{"formula": "phosphosilicate glass with one P to eight Si (modelled as Si32P4O74)", "case": "reaction P=O + H2 → P(H)-OH of one molecule with one P=O bond, at one 1.45 Å bond picked as typical, with the attacked P bonded to O at 1.45, O at 1.57, O at 1.58 and O at 1.58 Å, and the double bond's O to 1 P, in the product", "xc": "r2SCAN+rVV10", "remark": "the glass is a bond-switching model", "interatomic distance of the attacked P from the double-bond O [Å]": 1.60, "separation between the P under attack and the incoming molecule's attacking H [Å]": 1.41, "d(H_attacking–H_transferred) [Å]": 2.02, "d(O–H) between the double bond's O and the transferred H [Å]": 0.98}
{"formula": "shorted metal/AlN/metal structure ((0001)-oriented wurtzite film, Ru(0001) electrodes)", "case": "8 cation planes thick, hcp Ru strained to fit the film, abrupt single-domain model, with 1/3 N removed for each outermost cation at its top interface, at the top electrode", "xc": "RPBE on r2SCAN+rVV10 geometries", "remark": "the same calculation in r2SCAN+rVV10 missed its lab check; a band edge may be pinned at the Fermi level; includes any change in the interface's bonding", "n-type SBH difference between polarization states (away from minus toward the electrode) [eV]": 1.82}
{"formula": "substrate-free ZrO2 film 6 cation layers thick, cut parallel to the (001) plane of the monoclinic P21/c crystal", "case": "2×1 in-plane supercell, bare slab, 1 Ta replacing Zr plus 1 N replacing O in a 54 Å² cell, dopants in the film's middle layers", "xc": "r2SCAN+rVV10", "remark": "not checked against measurements", "Ta incorporation energy (source: monoclinic TaON, sink: monoclinic ZrO2) [eV per Ta]": 0.558, "magnitude of the change in the vacuum-level step ΔE_vac due to doping [eV]": 0.17}
{"formula": "interfacial N dangling bond backed by two Ga and one Al, with F added, in Si3N4 on the polar faces of Al0.25Ga0.75N", "case": "depth 1.1 Å in the Al0.25Ga0.75N, N-polar (000-1) face against Si3N4, interface 2", "xc": "DFT-HSE06", "remark": "one site in one model; the site was built around H, so may be tight; a lower structure may be missing; not checked against measurements", "energy required to remove the F atom to a free neutral atom at fixed defect charge 0 [eV]": 2.48, "binding energy with respect to free atomic fluorine for a mid-gap Fermi level in Al0.25Ga0.75N (positive means favourable) [eV]": 2.14}
{"formula": "pristine Rh(111) slab", "case": "band of the bend of CH bonded to two C and Co (mixed with the C-C stretch of CH bonded to two C and Co; the highest in wavenumber of 6 such; 2 modes per cell) at the reacting site after the step CoCp(CO)2 → Co(C5H5)(CO)* + CO*, lateral cell size 1.0 nm²", "xc": "rev-vdW-DF2", "remark": "not checked against measurements; the product may have lower forms", "IR intensity per cell with the field normal to the surface [km/mol]": 0.3}
{"formula": "tetragonal (P42/nmc) Hf0.5Zr0.5O2 with Se on 6.25% of the anion sites", "case": "stress-free, one quasi-random Hf16Zr16O60Se4 cell", "xc": "r2SCAN+rVV10", "remark": "the tetragonal cell is distorted, and is tetragonal only on average", "ECN of Se": 3.9, "average bond length lav of Se [Å]": 2.657}
{"formula": "α-quartz SiO2(10-10) with 7.6 vicinal silanols per 100 Å²", "case": "etch step (*O)3Si(OH) + HF(g) → (*O)2SiF(OH) + *OH (HF breaking the Si-O back bond), periodic slab with a lateral area of 1.31 nm²", "xc": "r2SCAN+rVV10", "remark": "not checked against measurements", "E_ads = E(surface + reactant) − E(surface) − E(reactant) [eV]": -0.68}
{"formula": "gaseous SnCl4(NH3)", "case": "name: amminetetrachlorotin", "xc": "G0W0@ωB97X-D3(BJ)//ωB97X-D3(BJ)", "remark": "not checked against measurements", "IE of occupied level 8, numbered from the top with degenerate levels merged [eV]": 18.9, "IE of occupied level 9, numbered from the top with degenerate levels merged [eV]": 24.3, "IE of occupied level 10, numbered from the top with degenerate levels merged [eV]": 24.9, "IE of occupied level 11, numbered from the top with degenerate levels merged [eV]": 25.6, "IE of occupied level 12, numbered from the top with degenerate levels merged [eV]": 30.0}
{"formula": "hydroxylated α-Al2O3(0001), with 15.3 bridging OH per nm²", "case": "band of the skeletal bend at CH bonded to two C (the 3rd highest in wavenumber of 4 such; one mode per cell) at the reacting site after the step O-H* + SiPh(OMe)3 → O-SiPh(OMe)2* + MeOH, 1.4 nm² cell", "xc": "r2SCAN+rVV10", "remark": "not checked against measurements; the product may have lower forms", "IR intensity per cell with the field normal to the surface [km/mol]": 1.5}
{"formula": "(Na, Nb) co-substituted perovskite CaTiO3 (4 Na on Ca sites and 4 Nb on Ti sites per 8 formula units)", "case": "single quasirandom supercell with P1 symmetry at zero stress", "xc": "HSE06 on r2SCAN+rVV10 geometries", "remark": "not checked against measurements", "calculated bandgap energy [eV]": 3.74}
{"formula": "Si3N4/Si(001) stack", "case": "Si atom (bonded to 3 Si at 2.35 to 2.41 Å; 2.1 Å from the defect's centre; 5.1 Å into the Si from the interface) at a Si vacancy (charge -1; spin moment 1 μB; 3.8 Å into the Si from the interface) in a stack", "xc": "r2SCAN ΔSCF on HSE06 geometries", "remark": "atoms' shifts narrowly missed their lab check; one small model of the interface; the mean of any spin-split line; atoms move off their sites; the frozen core made Si's shifts 12% too large in test molecules", "ΔEB(Si 2p) relative to the same atom in the defect-free system [eV]": -1.00}
{"formula": "O/W(110) (2×1), θ = 0.5 ML, threefold-hollow adsorption", "case": "recoil ejection of WO from the surface, kick along the outward normal to the group WO as a whole with ligands that it shared with its neighbours, which has 10 W-W and 2 O-W bonds to the surface and whose W lies 1.20 Å below the highest atom, 1.13 nm² cell at 0 K", "xc": "DFT-r2SCAN", "remark": "this method missed its lab check on differences between elements' cohesive energies", "energy to remove a neutral WO fragment to infinity without any relaxation [eV]": 12.01}
{"formula": "Mg/Nb co-doped tetragonal Hf0.5Zr0.5O2 (P42/nmc) with 6.25% Mg and 12.5% Nb on the cation sites", "case": "zero stress, one Hf13Zr13Nb4Mg2O64 special quasirandom structure (SQS)", "xc": "r2SCAN+rVV10", "remark": "the tetragonal cell is distorted, and is tetragonal only on average", "theoretical density [g/cm³]": 7.750, "effective polar phonon frequency ω_eff [cm^-1]": 214}
{"formula": "wurtzite AlN", "sg": "P63mc", "case": "Hf on Al's site next to Zn on Al's site, charge +1, spin 1/2, about Cs symmetry, nucleus: Al with 4 N at 1.89 to 1.90 Å, 2.89 Å from the atom with the most spin", "xc": "PBEsol on HSE06 geometries", "²⁷Al quadrupolar coupling constant [MHz]": 1.62, "net spin within the atom's Voronoi cell [electrons]": -0.002}
{"formula": "gas-phase dissociative electron attachment e⁻ + Ta(NtBu)Br → Ta(NtBu)⁻ + Br", "xc": "CCSD(T)//ωB97X-D3(BJ)", "remark": "not checked against measurements; a ground state's spin is unsure; spin-contaminated", "0 K thermochemical threshold energy [eV]": 3.27}
{"formula": "otherwise H-covered Si(110)", "case": "band of the Si-Cl stretch of Cl bonded to Si (one mode per cell) at the reacting site before the step Cl* + H* → HCl(g) (at two bonded surface atoms (Si-Cl and Ge-H)), 1.3 nm² cell", "xc": "DFT-PBEsol", "harmonic frequency ω [cm^-1]": 499}